DFT results

Calculations on AlAgSiTe₂Se₂ in C2, monoclinic with DFT-HSE06 yield a density of 4.874 g/cm³, a mean distance to the nearest neighbour of 2.439 Å, a lattice constant a of 8.447 Å, a lattice constant b of 10.73 Å, a lattice constant c of 5.917 Å and a β of the conventional cell of 133.0 °.
With HSE06+D3(BJ), we obtain for As₄SO₃ in P1, triclinic a highest zone-centre vibration of the computed cell of 652.0 cm⁻¹.
With DFT (LDA), we obtain for RuNb₂Ta₂ in I4/mmm, tetragonal (remark: doubtful: it includes the strain energy of another functional's geometry) an energy of formation of -0.2 eV per atom.
With DFT-r2SCAN, we obtain for Al₃B₃P₄As₂ in Cm, monoclinic a calculated widest gap near the Fermi level of 0.856 eV and a calculated gap between filled and empty levels of 0.856 eV.